DFT results

GaN, manganese at the gallium position next to silicon at the gallium position (Mn_Ga–Si_Ga), charge state +1, Cs symmetry / PBEsol at r2SCAN's lattice / ⟨d(Si–N)⟩ over 4 N neighbors of the defect Si 1.784 Å